Hf₄ZrN₆ (Cmcm)
functional: DFT-r2SCAN
density ρ: 11.26 g/cm^3
decomposition energy (negative if stable): 24 meV atom⁻¹
cohesive energy E_c: 7.33 eV/atom
density of states at the Fermi level: 0.23 per eV per atom

ScAl₃C₃ (P6₃/mmc)
functional: DFT-r2SCAN
density ρ: 3.32 g/cm^3
decomposition energy (negative if stable): -83 meV atom⁻¹
cohesive energy E_c: 5.87 eV/atom

NbCrAl (Amm2)
functional: DFT (LDA)
density ρ: 6.75 g/cm^3
decomposition energy (negative if stable): 64 meV atom⁻¹
density of states at the Fermi level: 0.67 per eV per atom

CrHf₇Zr₈O₃₂ (I4̄2m)
functional: DFT-r2SCAN
density ρ: 7.97 g/cm^3
decomposition energy (negative if stable): 53 meV atom⁻¹
cohesive energy E_c: 7.46 eV/atom